DFT results

## Tb2Ti2O5S2 in I4/mmm
HSE06, of the electrons alone, at long wavelengths results
birefringence: 0.020
refractive index: 2.369

## CrTiSbO6 in P42nm
HSE06, on the structure from r²SCAN+U, of the electrons alone, at long wavelengths results
birefringence: 0.159
refractive index: 2.212